Mo3Si film grown by thermal ALD from sequential MoCl5 and SiH2Cl2 exposures, in that order, on Si-terminated Mo3Si(110), doses: 10 Pa for 2 s then 100 Pa for 10 s, with 5 s purges by a mean-field microkinetic model on rev-vdW-DF2 (worse than guessing on published processes) (remark: this model missed its lab check; some by-products' volatility is assumed; by-products leave only because the model's crowding weakens their binding; self-limited growth, off the film's composition; the amount may depend on the film's assumed reach) -> net Mo growth per cycle (300 °C) 2.2 atoms/nm², net Si growth per cycle (300 °C) 4.3 atoms/nm²
Mo thermal ALD on Mo(321) with Mo(N(CH3)2)4 as the precursor and NH3 as the co-reactant, doses: 10 Pa for 2 s then 100 Pa for 10 s, with 5 s purges by a mean-field microkinetic model on r²SCAN+rVV10//rev-vdW-DF2 (worse than guessing on published processes) (remark: this model missed its lab check; every site acts as a step edge in the model; the model has no sink for the precursor's carbon, so any that stays limits growth; saturation is unsure, as dense layers rebuild the surface; no growth of Mo, with solid C favoured; that may be false, as this functional puts deposition too far uphill) -> net Mo growth per cycle (100 °C) 0.00 atoms/nm², net Mo growth per cycle (200 °C) 0.00 atoms/nm², net Mo growth per cycle (300 °C) 0.00 atoms/nm², net Mo growth per cycle (400 °C) 0.00 atoms/nm²
thermally activated (plasma-free) ALD of MoSi2 on tetragonal MoSi2(112) with Si termination, half-cycles in the order MoBr4, Si2H6, doses: 10 Pa for 2 s then 100 Pa for 10 s, with 5 s purges by a mean-field microkinetic model on optB88-vdW//rev-vdW-DF2 (worse than guessing on published processes) (remark: this model missed its lab check; growth from the precursor alone may be false; some by-products' volatility is assumed; saturation is unsure, as dense layers rebuild the surface; no growth of MoSi2, with solid MoBr2 favoured; that may be false, as this functional puts deposition too far uphill) -> net Mo growth per cycle (100 °C) 0.00 atoms/nm², net Si growth per cycle (100 °C) 0.00 atoms/nm²